Calculated properties

crystal & symmetry & system & theory & coherence fraction κ_C/(κ_P + κ_C) at 300 K from r2SCAN BTE calculations with one element's mass modified [%] & relative weight of four-phonon processes in the scattering of heat-conducting phonons at 300 K after changing the mass of one atomic species (r2SCAN Boltzmann transport) [%] & κ-weighted median phonon MFP at 300 K with mass substitution on one element (Boltzmann transport, r2SCAN meta-GGA) [nm] & κ_L along a at 300 K (BTE, r2SCAN, one element's mass modified) [W/mK] & b-axis lattice thermal conductivity at 300 K (BTE, r2SCAN) with the atomic mass of one element changed [W/mK] & c-axis lattice thermal conductivity at 300 K from the Boltzmann transport equation in r2SCAN with the atomic mass of one element altered [W/mK] \\
\hline
ZnBeSi2As4 & I-4 & temperature: 300, mass of: As, mass: 31.0 & Boltzmann equation in r2SCAN, with As's mass set to 31 & 0.00 & 6.0 & 430.6 & 32.29 & 32.29 & 29.22 \\
GaCu2BS4 & I-4 & temperature: 300, mass of: B, mass: 3.0 & Boltzmann equation in r2SCAN, with B's mass set to 3 & 2.00 & 10.0 & 117.3 & 6.81 & 6.81 & 7.28 \\
dirhodium trioxide(II) & - & temperature: 300, grain: 20, mass of: Rh, mass: 40.0 & Boltzmann equation in r2SCAN, with Rh's mass set to 40 & 1.00 & 2.0 & 77.7 & 50.59 & 60.07 & 59.01 \\
wurtsalt ZnZrN2 & P3m1 & temperature: 300, grain: 20, mass of: N, mass: 4.0 & Boltzmann equation in r2SCAN, with N's mass set to 4 & 2.00 & 9.0 & 24.7 & 10.50 & 10.50 & 8.77 \\
Ca2Sr2Sb2O & I4/mmm & temperature: 300, mass of: Ca, mass: 87.6 & Boltzmann equation in r2SCAN+rVV10, with Ca's mass set to 87.6 & 3.59 & 22.0 & 18.9 & 5.12 & 5.12 & 1.77 \\
Sn2CdMgAs4 & I-4 & temperature: 300, mass of: Mg, mass: 9.0 & Boltzmann equation in r2SCAN, with Mg's mass set to 9 & 0.65 & 13.1 & 246.0 & 8.68 & 8.68 & 8.35 \\
In2CuAsTe2 & I-4m2 & temperature: 300, mass of: Cu, mass: 107.9 & Boltzmann equation in r2SCAN+rVV10, with Cu's mass set to 107.9 & 1.00 & 16.0 & 221.7 & 7.96 & 7.96 & 5.89 \\
Ga3ScN4 & Cm & temperature: 300, mass of: Sc, mass: 88.9 & Boltzmann equation in r2SCAN, with Sc's mass set to 88.9 & 0.00 & 4.0 & 138.2 & 65.65 & 87.37 & 63.90 \\
MgAg2SiTeSe3 & Cm & temperature: 300, mass of: Ag, mass: 63.5 & Boltzmann equation in r2SCAN, with Ag's mass set to 63.5 & 16.65 & 27.3 & 13.2 & 0.91 & 1.03 & 0.75 \\
Lu2BaO4 & Pnma & temperature: 300, mass of: Lu, mass: 88.9 & Boltzmann equation in r2SCAN, with Lu's mass set to 88.9 & 6.42 & 4.3 & 39.8 & 4.70 & 10.14 & 4.05 \\
Mg2TeSe & R3m & temperature: 300, mass of: Mg, mass: 65.4 & Boltzmann equation in r2SCAN+rVV10, with Mg's mass set to 65.4 & 0.64 & 15.1 & 74.4 & 9.57 & 9.57 & 7.87 \\
LiGe2N3 & Cmc21 & temperature: 300, mass of: Li, mass: 40.0 & Boltzmann equation in r2SCAN, with Li's mass set to 40 & 0.82 & 5.3 & 232.7 & 27.76 & 33.63 & 40.65 \\
HgMgTe2 & I-42d & temperature: 300, mass of: Hg, mass: 9.0 & Boltzmann equation in r2SCAN+rVV10, with Hg's mass set to 9 & 7.85 & 31.5 & 84.0 & 2.63 & 2.63 & 2.41 \\
GaSiS3 & P-31m & temperature: 300, mass of: Ga, mass: 114.8 & Boltzmann equation in r2SCAN+rVV10, with Ga's mass set to 114.8 & 6.59 & 6.7 & 70.6 & 3.66 & 3.66 & 1.58 \\
Zn2VN3 & Cmc21 & temperature: 300, mass of: Zn, mass: 24.3 & Boltzmann equation in r2SCAN, with Zn's mass set to 24.3 & 0.65 & 5.4 & 252.7 & 45.67 & 47.68 & 47.92 \\
lithium aluminum diselenide & Pna21 & temperature: 300, mass of: Al, mass: 114.8 & Boltzmann equation in r2SCAN, with Al's mass set to 114.8 & 1.47 & 12.5 & 113.7 & 7.19 & 7.03 & 8.11 \\
CrCa5N5 & C2/m & temperature: 300, mass of: Ca, mass: 87.6 & Boltzmann equation in r2SCAN+rVV10, with Ca's mass set to 87.6 & 7.01 & 5.5 & 52.4 & 3.77 & 4.13 & 2.41 \\
AlCdSbTe & R3m & temperature: 300, mass of: Al, mass: 118.2 & Boltzmann equation in r2SCAN+rVV10, with Al's mass set to 118.2 & 0.77 & 19.2 & 75.8 & 7.32 & 7.32 & 6.43 \\
silver aluminum ditelluride & I-42d & temperature: 300, mass of: Ag, mass: 6.9 & Boltzmann equation in r2SCAN, with Ag's mass set to 6.9 & 2.42 & 18.1 & 60.2 & 4.34 & 4.34 & 4.03 \\
Ga2Te2S & Cc & temperature: 300, mass of: S, mass: 79.0 & Boltzmann equation in r2SCAN+rVV10, with S's mass set to 79 & 1.74 & 11.8 & 75.8 & 4.63 & 3.40 & 5.00 \\
Cd3MgSe4 & P-43m & temperature: 300, mass of: Se, mass: 135.8 & Boltzmann equation in r2SCAN+rVV10, with Se's mass set to 135.8 & 3.00 & 27.0 & 85.6 & 4.69 & 4.69 & 4.69 \\
Sn2BeMgP4 & I-4 & temperature: 300, mass of: Mg, mass: 112.4 & Boltzmann equation in r2SCAN, with Mg's mass set to 112.4 & 0.26 & 7.0 & 333.8 & 20.86 & 20.86 & 18.65 \\
CuSr2O2Cl & R-3m & temperature: 300, mass of: Cu, mass: 39.3 & Boltzmann equation in r2SCAN, with Cu's mass set to 39.3 & 2.00 & 14.0 & 19.2 & 5.63 & 5.63 & 4.32 \\
SnZn2GeP4 & I-4 & temperature: 300, mass of: Ge, mass: 28.1 & Boltzmann equation in r2SCAN, with Ge's mass set to 28.1 & 0.28 & 8.5 & 609.9 & 31.68 & 31.68 & 29.16 \\
Zn2HgMgS4 & I-42m & temperature: 300, mass of: Hg, mass: 112.4 & Boltzmann equation in r2SCAN, with Hg's mass set to 112.4 & 2.93 & 23.0 & 140.9 & 4.91 & 4.91 & 3.85 \\
PbNd3O6 & R-3 & temperature: 300, mass of: Pb, mass: 88.9 & Boltzmann equation in r2SCAN, with Pb's mass set to 88.9 & 8.44 & 5.3 & 76.6 & 4.72 & 4.72 & 4.95 \\
Hf7Ba2O16 & R-3 & temperature: 300, mass of: Ba, mass: 40.1 & Boltzmann equation in r2SCAN, with Ba's mass set to 40.1 & 15.07 & 7.1 & 28.3 & 3.52 & 3.52 & 4.92 \\
Cu2GeTeS2 & Imm2 & temperature: 300, mass of: Te, mass: 79.0 & Boltzmann equation in r2SCAN, with Te's mass set to 79 & 2.02 & 14.1 & 126.3 & 6.18 & 4.55 & 4.59 \\
AZTS & I-4 & temperature: 300, grain: 20, mass of: Ag, mass: 63.5 & Boltzmann equation in r2SCAN, with Ag's mass set to 63.5 & 11.29 & 35.5 & 18.8 & 1.22 & 1.22 & 1.17 \\
Zn4HgS5 & R3m & temperature: 300, mass of: Hg, mass: 116.7 & Boltzmann equation in r2SCAN+rVV10, with Hg's mass set to 116.7 & 5.70 & 25.1 & 13.2 & 3.63 & 3.63 & 1.03 \\
ScZn2SbO6 & R3 & temperature: 300, mass of: Zn, mass: 24.3 & Boltzmann equation in r2SCAN, with Zn's mass set to 24.3 & 9.15 & 12.9 & 36.1 & 6.09 & 6.09 & 5.67 \\
Zn3MgO4 & Cm & temperature: 300, grain: 20, mass of: Mg, mass: 65.4 & Boltzmann equation in r2SCAN+rVV10, with Mg's mass set to 65.4 & 0.52 & 10.9 & 89.1 & 38.67 & 40.59 & 36.00 \\